Simulation summary

At the DFT (r2SCAN) level, Ti2Fe2Ni2GaAl (space group P-4m2) shows a net spin moment of 0.00 μB per atom.
At the DFT (r2SCAN) level, Yb2FeAl3 (space group R-3m) shows a net spin moment of 0.41 μB per atom.
At the DFT (r2SCAN) level, Na3Bi2MnS6 (space group C2/m) shows a net spin moment of 0.33 μB per atom.
According to DFT (r2SCAN), ScZr2Co (space group Pnma) has a net spin moment of 0.00 μB per atom.
According to DFT (r2SCAN), ZrCrAl (space group Amm2) has a net spin moment of 0.34 μB per atom.
At the r²SCAN+rVV10 level, TaNb2VSe8 (space group R3m) shows a net spin moment of 0.30 μB per atom.
At the r²SCAN+U level, BaEu2Mn2O7 (space group Cmcm) shows a net spin moment of 1.67 μB per atom.
At the r²SCAN+U level, K3Ce2EuO6 (space group C2/m) shows a net spin moment of 0.67 μB per atom.
At the DFT (r2SCAN) level, CaLaMg (space group P4/nmm) shows a net spin moment of 0.06 μB per atom.
At the r²SCAN+U level, Sr4Cr3O9 (space group P1) shows a net spin moment of 0.00 μB per atom.
At the DFT (r2SCAN) level, Li3In3RhO8 (space group R-3m) shows a net spin moment of 0.07 μB per atom.
According to DFT (r2SCAN), Sc3NiN (space group Cmcm) has a net spin moment of 0.10 μB per atom.
According to DFT (r2SCAN), ZrTi5 (space group Cmmm) has a net spin moment of 0.00 μB per atom.
At the DFT (r2SCAN) level, Ni4Rh2Pt3 (space group C2/m) shows a net spin moment of 0.74 μB per atom.
At the r²SCAN+U level, CsRb2NpCl6 (space group P2_1/c) shows a net spin moment of 0.40 μB per atom.
According to DFT (r2SCAN), AlTi4S8 (space group R-3m) has a net spin moment of 0.00 μB per atom.
At the DFT (r2SCAN) level, VRuRh6 (space group P4/mmm) shows a net spin moment of 0.28 μB per atom.
According to r²SCAN+U, NaCrSnF6 (space group P-31c) has a net spin moment of 0.33 μB per atom.
According to DFT (r2SCAN), Mo5CrGa2 (space group P-4m2) has a net spin moment of 0.10 μB per atom.
According to DFT (r2SCAN), Fe3Co4 (space group R-3m) has a net spin moment of 2.26 μB per atom.
At the r²SCAN+U+rVV10 level, KCoVCl6 (space group C2) shows a net spin moment of 0.11 μB per atom.
At the r²SCAN+rVV10 level, TaNb2Te4Se2 (space group P3m1) shows a net spin moment of 0.00 μB per atom.
According to DFT (r2SCAN), Fe2CrAl (space group P4mm) has a net spin moment of 0.00 μB per atom. Experiment gives Fe2CrAl (L21, Fm-3m) a saturation moment per atom of 0.417 μB (4.2 K).
At the DFT (r2SCAN) level, CeCr2Si2C (space group P4/mmm) shows a net spin moment of 0.61 μB per atom.